First-principles data

Calculations on B1-phase ZnO with Mn occupying 25% of cation sites (zero stress, one Zn36Mn12O48 special quasirandom structure (SQS)) with DFT-LDA (remark: the same calculation in r2SCAN+rVV10 missed its lab check; an electronic state is unsure; a structure has almost no gap, so the k-mesh may be too coarse) yield an energy relative to the wurtzite phase of 168.2 meV per formula unit.
With HSE06 on r2SCAN+rVV10 geometries, we obtain for rock-salt AlN co-doped with 25 at.% Be and 25 at.% Ge (cation basis) (zero stress, one Al24Be12Ge12N48 special quasirandom structure (SQS)) (remark: the same calculation in r2SCAN+rVV10 missed its lab check) an energy relative to the wurtzite phase of 596.8 meV per formula unit.
Calculations on sphalerite-type Al0.67Sc0.33N with 2.08% Hf occupancy of the cation sites and 2.08% C occupancy of the anion sites (zero stress, one Al31Sc16HfCN47 special quasirandom structure (SQS)) with r2SCAN+rVV10 (remark: not checked against measurements) yield an energy relative to the wurtzite phase of 111.7 meV per formula unit.
Calculations on GaN in the zinc blende structure with P on 4.17% of anion sites (Ga48P2N46 periodic cell, no epitaxial constraint, relaxed lattice) with r2SCAN meta-GGA (remark: not checked against measurements) yield an energy relative to the wurtzite phase of 12.8 meV per formula unit.
Calculations on rock-salt GaN co-doped with 4.17 at.% Li and 8.33 at.% Si (cation basis) (zero stress, one Ga42Si4Li2N48 special quasirandom structure (SQS)) with r2SCAN meta-GGA (remark: the same calculation in r2SCAN+rVV10 missed its lab check) yield an energy relative to the wurtzite phase of 876.3 meV per formula unit.
With DFT (PBEsol), we obtain for GaN:Be,Sn (25 and 25 cat%, respectively), layered hexagonal structure with the layers fixed flat (zero stress, one Ga24Be12Sn12N48 special quasirandom structure (SQS)) (remark: not checked against measurements) an energy relative to the wurtzite phase of 342.6 meV per formula unit.
Calculations on zinc blende AlN with Li on 12.5% of the cation sites and V on 12.5% of the cation sites (stress-free, one quasi-random Al36Li6V6N48 cell) with HSE06 on r2SCAN+rVV10 geometries (remark: not checked against measurements; a structure wasn't relaxed in its final electronic state; a structure has almost no gap, so the k-mesh may be too coarse; sensitive to the k-mesh or electronic state) yield an energy relative to the wurtzite phase of -3.5 meV per formula unit.
With HSE06 on r2SCAN+rVV10 geometries, we obtain for AlN:Mg,W (25 and 8.33 cat%, respectively), layered hexagonal structure with the layers fixed flat (zero stress, one Al32Mg12W4N48 special quasirandom structure (SQS)) (remark: not checked against measurements; a structure has almost no gap, so the k-mesh may be too coarse) an energy relative to the wurtzite phase of 106.0 meV per formula unit.
With r2SCAN meta-GGA, we obtain for zb-AlN:In,La with In on 16.7% and La on 16.7% of cation sites (zero stress, one Al32In8La8N48 special quasirandom structure (SQS)) (remark: not checked against measurements; sensitive to the k-mesh or electronic state) an energy relative to the wurtzite phase of 30.1 meV per formula unit.
Calculations on rock salt ZnO with Co on 4.17% of the cation sites (stress-free, one quasi-random Zn46Co2O48 cell) with DFT (PBEsol) (remark: the same calculation in r2SCAN+rVV10 missed its lab check; a structure has almost no gap, so the k-mesh may be too coarse) yield an energy relative to the wurtzite phase of 223.2 meV per formula unit.
Calculations on rock-salt ZnO with 8.33% Al substitution and 4.17% compensating cation vacancies (both per cation site) (zero stress, one Zn42Al4O48 special quasirandom structure (SQS)) with HSE06 on r2SCAN+rVV10 geometries (remark: the same calculation in r2SCAN+rVV10 missed its lab check) yield an energy relative to the wurtzite phase of 201.0 meV per formula unit.
With HSE06 on r2SCAN+rVV10 geometries, we obtain for layered hexagonal (held flat) Al0.75Sc0.25N with Mg on 2.08% of the cation sites and Si on 2.08% of the cation sites (stress-free, one quasi-random Al34Sc12SiMgN48 cell) (remark: not checked against measurements) an energy relative to the wurtzite phase of 112.4 meV per formula unit.